formula; space group; case; functional; remark; result; lab value
Li2PbMgP2O8; P-3; substitutional N impurity at the O site (NO) (2-fold site), N doping level: 4.17%; revPBE+D3(BJ); -; "computed largest E_g near the Fermi energy 3.158 eV; computed highest occupied to lowest unoccupied eigenvalue gap 0.818 eV"; -
hcp Pb (0001) surface; -; t_film = 14.6 Å; SCAN; -; density of states within about 0.2 eV of the Fermi energy 0.650 states/eV per atom; -
HfZr2N3; I4/mmm; neutral N vacancy (VN) (next to 1 Hf and 5 Zr), 30-atom supercell, referenced to the pure elements; MACE-MPA-0 (machine-learned potential); -; formation enthalpy 3.05 eV; -
HfZrTiN3; P3m1; substitutional W impurity at the Hf site (WHf), 1/4 substitution; DFT-PBEsol; -; density of states within about 0.4 eV of the Fermi energy 0.370 states/eV per atom; -
ScCu2N2Cl (11-20) surface; P-6m2; t_film = 6.3 Å; PET-MAD-S 1.6 (machine-learned potential); -; surface formation energy 0.71 J m-2; -
Cs2GeCl6 (111) surface; Fm-3m; t_film = 17.1 Å; LAK; -; E_vac − E_CBM 4.10 eV; -
YIn2AlO6; R3; Ce substituting for Y, 14.3% Ce; DFT (r2SCAN); doubtful: the moment doesn't fit the electron count, so bands are partly filled on this k-mesh; "total spin magnetic moment of the cell 0.785 μB; largest local magnetic moment (spin contribution) 0.743 μB"; -
Bi3AlO6; R3; -; DFT-PBE; -; "a 5.826 Å; c-axis length 14.93 Å"; -
In2AlPSb2; Imm2; (010) surface, 6.6 Å film; DFT-PBE; doubtful: it includes the strain energy of another functional's geometry; surface formation energy 0.49 J m-2; -
ordered Ge0.5Si0.5CrTe3; R3; -; rVV10; -; E_form -0.11 eV/atom; -
SnPtTeSSe2; -; neutral Sn on the Te site (SnTe) in a sheet, 36-atom supercell, referenced to the pure elements; DFT-PBEsol; -; formation enthalpy 0.93 eV; -
GaN; -; -; PBE0@PBE; -; computed minimum direct band gap 3.871 eV; band gap = 3.4 eV (bulk)